Simulation summary

At the PBEsol level, Pd2MnNiO4 (P2/m) shows a net magnetization of 0.54 μ_B/atom.
At the r2SCAN+D3(BJ) level, CuAl2O4 (Fd-3m) shows a net magnetization of 0.14 μ_B/atom.
At the PW91 level, KCo2Se2 (I4/mmm) shows a net magnetization of 0.40 μ_B/atom.
At the PBE level, cubic manganese gallium oxide (Fd-3m) shows a net magnetization of 0.00 μ_B/atom.
According to r²SCAN, tetragonal TiAu2 (I4/mmm) has a net magnetization of 0.18 μ_B/atom.
According to PBEsol, rhombohedral MnHgTe2 (R3m) (remark: not the ground state) has a net magnetization of 1.23 μ_B/atom.
At the WC level, Ru2CoNiPt4 (R-3m) shows a net magnetization of 0.41 μ_B/atom.
According to PBE, H2CoSeO5 (C2/c) (-1% biaxial strain in the (001) plane) has a net magnetization of 0.33 μ_B/atom.
At the PW91+U level, rhombohedral InSbNi2O6 (R3) shows a net magnetization of 0.00 μ_B/atom.
At the PBE level, monoclinic CoNi2Cu (C2/m) (biaxially strained by +1% in the (001) plane) shows a net magnetization of 0.69 μ_B/atom.
According to AM05, hexagonal Co5Cu3 (P-6m2) (biaxially strained by -2.4% in the (0001) plane) has a net magnetization of 1.00 μ_B/atom.
At the PBE level, tetragonal La2TiBiO6 (P4/mmm) shows a net magnetization of 0.06 μ_B/atom.
At the PBE level, orthorhombic CaTiAsI (Pmm2) shows a net magnetization of 0.50 μ_B/atom.
According to PBE, FeZnSb4 (P21/c) has a net magnetization of 0.00 μ_B/atom.
At the PBEsol+U level, Li2CoMn3O8 (R3m) (+0.5% biaxial strain in the (0001) plane) shows a net magnetization of 0.43 μ_B/atom.
According to PBEsol, rhombohedral BiFeS3 (R3m) has a net magnetization of 0.54 μ_B/atom.
According to LAK, orthorhombic TiTaO4 (Pmn21) (biaxially strained by +1% in the (100) plane) has a net magnetization of 0.07 μ_B/atom.
At the PBE level, Heusler Co2MnSi (Fm-3m) (+2.25% [110]/[001] shear strain) shows a net magnetization of 1.25 μ_B/atom. As measured, unstrained Co2MnSi (L2_1 Heusler, Fm-3m) has a saturation moment per atom of 1.23 μB.
At the WC+SOC level, Ni (Fm-3m) shows a net magnetization of 0.63 μ_B/atom. In the lab, it shows a saturation moment per atom of 0.6 μB (bulk).
According to PBE, hexagonal PdRuSi (P-62m) has a net magnetization of 0.03 μ_B/atom.
According to PBE, TiTa2NbCo8 (R3m) has a net magnetization of 0.17 μ_B/atom.
At the PBE level, hexagonal LaNi4Cu (P-6m2) (remark: doubtful: the run may have ended in a false, metastable or unconverged electronic or spin state) shows a net magnetization of 0.01 μ_B/atom.
At the PBE level, cubic triiron silicide (Pm-3m) shows a net magnetization of 1.56 μ_B/atom. In experiments on Fe3Si (D0_3, Fm-3m), the saturation moment per atom is 1.15 μB (polycrystal, 300 K, MPMS magnetometry).
According to r²SCAN, L12 Ni3Mn has a net magnetization of 1.36 μ_B/atom. As measured, it has a saturation moment per atom of 1.02 μB (Cu3Au type (L1_2)).
At the LDA level, monoclinic CrNbS2Se2 (P2/m) shows a net magnetization of 0.37 μ_B/atom.
According to PBE, cubic Y6PtNi12Al4 (Im-3m) has a net magnetization of 0.00 μ_B/atom.
According to r2SCAN+rVV10, trigonal CoNi2 (P-3m1) (+4.5% [1-100]/[0001] shear strain) has a net magnetization of 1.07 μ_B/atom.
At the PBE level, tetragonal Sr2HfMnO6 (P4/mmm) (+4.5% axial strain in the [100] direction) (remark: not the ground state) shows a net magnetization of 0.30 μ_B/atom.
At the r²SCAN level, BaYCr3O7 (Cmm2) shows a net magnetization of 0.75 μ_B/atom.
At the PBEsol level, PdNiAg2 (Pmmm) (spins alternating (001) planes) shows a net magnetization of 0.00 μ_B/atom.
According to AM05, cubic V6GaSi (Pm-3) has a net magnetization of 0.15 μ_B/atom.
At the PBEsol level, monoclinic lithium iron(III) diphosphate (P21) shows a net magnetization of 0.45 μ_B/atom.